Computed values

- Ta₂WNb₂ (#42): DFT (r2SCAN) V/N 17.5 A^3/atom